DFT results

At the ωB97M-V//ωB97X-D3(BJ) level, gaseous Fe(CO)3(PH3) (name: tricarbonyl(phosphine)iron) shows a Fe-centred 3d character of the orbital holding the additional electron in the structurally relaxed anion of 56 %, a C-centred 2p character of the orbital holding the additional electron in the structurally relaxed anion of 15 %, an O-centred 2p character of the orbital holding the additional electron in the structurally relaxed anion of 9 %, a H-centred 1s character of the orbital holding the additional electron in the structurally relaxed anion of 7 %, a fraction of the relaxed anion's excess-electron orbital outside the occupied free-atom shells of 6 % and a root-mean-square radius of the excess electron's orbital at the optimized anion geometry of 1.7 Å.
According to r²SCAN ΔSCF on r²SCAN+rVV10 geometries, an O atom (bonded to 3 W of the surface; one of 3 alike) of reacted O3 (split into 3 × O (on W)) on pristine W(110) (adsorption density 0.88 nm⁻²) (remark: its lab check passed, but had no case like this; other products may be lower) has an O 1s BE (vs. EF, one-point calibration to experiment) of 530.50 eV.
According to r2SCAN meta-GGA, monoclinic (P21/c) ZrO2 with uncompensated vacancies on 1.56% of the O sites (stress-free, Zr32O63 cell) (remark: not checked against measurements) has a calculated VBM–CBM gap (counting any defect levels) of 1.6 eV.
At the harmonic transition-state theory on RPBE//rev-vdW-DF2 level, H abstraction from adsorbed SiH2OC(CH3)(CHC(CH3)(O)), giving SiHOC(CH3)(CHC(CH3)(O))* + H*, on Ir(211) (remark: the saddle is mainly another motion than the bond's breaking) shows a log10 kb (s⁻¹ per site, unit coverages) at 300 °C of 0.6.
According to PBEsol ΔSCF on HSE06 geometries, a Si atom (bonded to 4 O at 1.57 to 1.65 Å; 0.5 Å into the amorphous SiO2 from the interface) in a stack of amorphous SiO2 on β-Ga2O3(010) (remark: atoms' shifts narrowly missed their lab check; one small model of the interface; the frozen core made Si's shifts 12% too large in test molecules) has a Si 2p binding energy shift relative to the average inside the amorphous SiO2 of 0.14 eV, an initial-state ΔBE(Si 2p) vs. mean line in the a-SiO2 interior of 0.54 eV and a core-hole screening contribution to the Si 2p shift with respect to the average line in the interior of the amorphous SiO2 of -0.40 eV.
According to transition-state theory on r²SCAN+rVV10, the reaction Al-O + H2O → Al-OH + H-O of one molecule with one Al-O bond in a-Al2O3 (one representative bond, d(Al–O) = 1.78 Å, forming ∠Al–O–Al = 129° and 136°, attacked Al bound to 5 O, leaving O to 3 Al) (remark: not checked against measurements; a learned potential made the glass; other bonds change too; may be several orders of magnitude too high; the search is unsure in glasses with a metal; rough, as the saddle's unstable mode wasn't resolved; the attacked bond doesn't fully break; a higher saddle may lie on the way; no tunnelling or back reaction) has a decadic logarithm of the rate in s⁻¹, normalised per bond, with the dissolved molecules in equilibrium with 1 bar of gas at 25 °C of -23.0.
According to HSE06 on r²SCAN geometries, an In atom (bonded to 5 O and 1 H; to 6 O without the defect; 2.02 Å from the defect) at an O vacancy holding one H (charge -1; as H on metal; the missing O was bonded to 3 In and 1 Zn; nearest metals In at 1.9 Å, Zn at 2.3 Å, In at 2.3 Å, In at 2.5 Å and In at 3.7 Å) in In-Ga-Zn oxide (amorphous, 5:1:3 metal atomic ratio) (remark: such values missed their lab check, which had only other elements; a learned potential made the glass; it may ionize in a larger cell; metals trap two of the electrons, and in HSE06 such forms are almost never as stable as charge +1) has a quadrupole coupling constant C_Q of ¹¹⁵In of 96 MHz.
According to HSE06+D3(BJ)//r²SCAN+rVV10, a 2-atom Sn cluster on α-cristobalite SiO2(101) with 4.9 F per nm² (lowest form found, unreacted with the surface) (remark: the same calculation in r2SCAN+rVV10 missed its lab check; the flat form isn't level) has an Eb = [n E_adatom/slab − E_cluster/slab − (n − 1) E_slab]/n of 1.10 eV, a detachment energy of one atom to an isolated adatom of 2.21 eV and a cohesive energy per atom of the adsorbed cluster, including its bonding to the surface, vs. free atoms (positive = bound) of 1.46 eV.
According to rev-vdW-DF2 with HSE06 band edges, germanium incorporated on the arsenic sublattice in CuAu-ordered GaAlAs2 in No. 115 (ordered compound, μi set to the pure elements) (remark: not checked against measurements) has an E_form (EF at midgap) of 1.19 eV and a preferred defect charge q with the electron chemical potential at mid-gap of -1 e.
At the GGA-PBEsol level, wurtzite AlN with 33.3% Lu on the cation sublattice ((0001) growth plane, -2% biaxial strain, one quasi-random Al32Lu16N48 simulation cell, free of domain walls) (remark: the same calculation in r2SCAN+rVV10 missed its lab check) shows an effective d33 of a film clamped by its substrate, along the film normal of 6.56 pm/V.
According to harmonic transition-state theory on RPBE//rev-vdW-DF2, the reaction Ni(Cp)* + H* → Ni* + CpH* on Ni(111) (remark: a lower path, on which other bonds change too, may exist; only an estimate, as no saddle converged) has a log10 of the forward rate constant in site⁻¹ s⁻¹ at 200 °C and unit coverages of -8.6, a log10 of the forward rate constant in site⁻¹ s⁻¹ at 300 °C and unit coverages of -5.0, a log10 of the forward rate constant in site⁻¹ s⁻¹ at 400 °C and unit coverages of -2.4 and a log10 kb (s⁻¹ per site, unit coverages) at 300 °C of 7.6.
At the r²SCAN-D4//ωB97X-D3(BJ) level, the gas-phase dissociative ionization e⁻ + La(SMe)3 → La(SMe)2 + SMe⁺ + 2 e⁻ (remark: not checked against measurements) shows a 0 K thermochemical threshold energy of 12.81 eV.
According to DFT-LDA, Pb-doped polar orthorhombic HfO2 (Pca2₁) with Pb on 6.25% of cation sites and charge-compensating vacancies on 3.12% of O sites (zero external stress, one Hf30Pb2O62 SQS supercell, one domain, index 1 for the long axis and 3 for the polar axis, pointing along P relative to fluorite) (remark: not checked against measurements) has a piezoelectric stress coefficient e33 of -1.39 C/m², a piezoelectric stress coefficient e31 of -1.34 C/m², a piezoelectric stress coefficient e32 of -1.56 C/m², a piezoelectric stress coefficient e15 of -0.16 C/m² and a piezoelectric stress coefficient e24 of 0.61 C/m².
According to transition-state theory on r²SCAN+rVV10, the reaction BuCCH → C6H9* + H* (by C-H scission; BuCCH = 1-hexyne) on bare Mo(110) surface (supercell area 1.12 nm², p_gas = 10 Pa) (remark: this method missed its lab check on sticking probabilities) has a kB T² d ln k/dT for the reaction from the adsorbed state at 250 °C of 0.99 eV, a log10 of the attempt frequency for reaction from the adsorbed state in s⁻¹ at 250 °C of 13.4, a log10[k(250 °C)/s⁻¹] for the adsorbed precursor state reacting of 3.9, a decadic logarithm of the reverse reaction rate constant, k in s⁻¹, at 250 °C of 2.3 and a log10 of the fraction of impinging molecules that react at 250 °C of 0.0.
According to r²SCAN+rVV10, the reaction Si-F + HBr → Si-Br + HF of one molecule with one Si-F bond in amorphous fluorinated silicon oxide (SiOF) with 7 at.% fluorine (simulation cell Si36F8O68) (at one 1.58 Å bond picked as typical, with the attacked Si bonded to F at 1.58, O at 1.60, O at 1.60 and O at 1.63 Å, and the leaving F to 1 Si, at the transition state) (remark: the glass is a bond-switching model) has an attacked-Si Bader charge of 3.18 e, an atoms-in-molecules (AIM) net charge of the leaving fluorine of -0.79 e, a Bader charge on the Br atom of the molecule of -0.50 e and a partial charge (Bader) on the transferred H of 0.56 e.
According to ωB97M-V//ωB97X-D3(BJ), WI2⁻ formation by electron attachment to gas-phase WOI2 with loss of a neutral oxygen atom (remark: not checked against measurements) has a 0 K thermochemical threshold energy of 5.19 eV.